Computed values

When Al2NiPt(100) (I4/mmm) (8.3 Å film) is calculated with PBEsol, the vacuum work function is 4.78 eV. We ran PBE on the (0001) surface of Pt2Si3 (P63/mmc) (12.1 Å film) and found that its vacuum work function is 4.33 eV. We ran PBE on the (11-20) surface of RuCuAl4 (R-3m) (4.1 Å film) and found that its vacuum work function is 4.09 eV. We ran PBE on rutile VO2(100) (P42/mnm) (4.6 Å film) and found that its vacuum work function is 5.52 eV. When VO2 (P21/c) is measured, the work function is 4.81 eV. When a (10-10)-oriented film of NbTa2P3 (about 10 Å thick ({11-20} on the underlying hexagonal axes), with W for the outermost Ta) is calculated with PBEsol, the vacuum work function is 4.64 eV. When HfGe2(001) (Cmcm) (9.3 Å film) is calculated with PBE, the vacuum work function is 4.06 eV. When rock-salt TiN(001) (18.9 Å film) is calculated with PBE, the vacuum work function is 2.67 eV. Measurements on TiN (Fm-3m) find a work function of 4.6 eV. When WHfN2(10-10) (P-3m1) (7.6 Å film) is calculated with PBE, the vacuum work function is 3.40 eV. We ran r2SCAN on Al3NiPtTi(010) (Amm2) (5.8 Å film) and found that its vacuum work function is 4.51 eV. We ran WC on RhZr2(101) (I4/mcm) (10.5 Å film) and found that its vacuum work function is 3.23 eV. When the (110) facet of potarite (HgPd) (12.7 Å film) is calculated with r2SCAN, the vacuum work function is 4.45 eV. We ran PBE+D4 on Al2CuMg(010) (Cmcm) (4.6 Å film) and found that its vacuum work function is 3.79 eV.